Computed values

manganese at the [1-10] tilt Σ11 (113) symmetric coincidence-site-lattice grain boundary in FCC Ir, solute replacing Ir at 1.3 Å from the GB plane, coverage of 1 atom per 0.86 nm² by r²SCAN (remark: this method missed its lab check) => solute binding energy relative to a substitutional site in bulk Ir, negative if bound -0.11 eV
O at the Ir(111)‖3C-SiC(111) coincidence interface, SiC being Si-terminated, areal solute density 1/0.77 nm⁻², commensurate 4:3 surface cells, θ = 30°, ε(SiC) = 1.9%, 1.9% by PBEsol (remark: not checked against measurements; an idealized interface, with no sites tried inside the SiC) => min E_seg vs. substitutional solute in bulk Ir (E_seg < 0: segregation favored) -2.57 eV
S at the Ir(111)/TiN(111) coincidence interface with Ti-terminated TiN, areal solute density 1/1.02 nm⁻², commensurate 16:13 surface cells, θ = 13.9°, ε(TiN) = 0.8%, 0.8% by RPBE (remark: not checked against measurements; an idealized interface, with no sites tried inside the TiN) => min E_seg vs. substitutional solute in bulk Ir (E_seg < 0: segregation favored) -0.93 eV
Th-decorated coherent Ir(111)/Ru(0001) interface, Γ = 1/0.77 atoms/nm², 1:1 interface supercell, twisted by 0°, Ru lattice strained 0.5% and 0.5% by PBEsol (remark: not checked against measurements; an idealized interface, with no sites tried inside the Ru) => min E_seg vs. substitutional solute in bulk Ir (E_seg < 0: segregation favored) -0.03 eV
S at the coincidence interface of Ir(111) with two sheets of graphene, most stable interstitial site, one solute atom per 0.83 nm², matched at 13:16 surface cells, rotated by 13.9°, graphene strained by -0.5% and -0.5% by r²SCAN+rVV10 (remark: not checked against measurements; an idealized interface, with no sites tried inside the graphene) => solute binding energy relative to a substitutional site in bulk Ir, negative if bound -3.58 eV
ruthenium at the coincidence-lattice interface of iridium (111) with the oxygen-terminated (0001) face of α-quartz SiO2, areal solute density 1/0.83 nm⁻², commensurate 13:4 surface cells, θ = 13.9°, ε(SiO2) = -0.4%, -0.4% by PBEsol (remark: not checked against measurements; an idealized interface, with no sites tried inside the SiO2; the partner has distorted) => min E_seg vs. substitutional solute in bulk Ir (E_seg < 0: segregation favored) -0.36 eV